Calculated properties

## Cs2NbSeCl5 (I4mm), (100) surface, 3.6 Å film
LDA results
calculated band gap: 1.81 eV

## Ti2V3C4(001) (C2/m, monoclinic), film thickness 12.7 Å
vdW-DF3-opt1 results
calculated band gap: 0.00 eV

## BaCuBSe3(001) (C2/m, monoclinic), film thickness 14.1 Å
HSE06 results
calculated band gap: 1.80 eV

## NaNiO2(100) (Pmmn, orthorhombic), film thickness 7.0 Å
HSE06 results
remark: doubtful
calculated band gap: 1.27 eV

## Mg3MnO4(100) (I4/mmm, tetragonal), film thickness 10.6 Å
HSE12 results
remark: not the ground state
calculated band gap: 2.15 eV

## Zr2WCrMo2 (C2/m, monoclinic)
rSCAN results
calculated band gap: 0.00 eV

## Hf3Si, (100) film, about 11 Å thick, with Zr for the outermost Hf
HSE06 results
calculated band gap: 0.00 eV

## Ta2Cr2MoFe (C2/m)
r²SCAN results
calculated band gap: 0.00 eV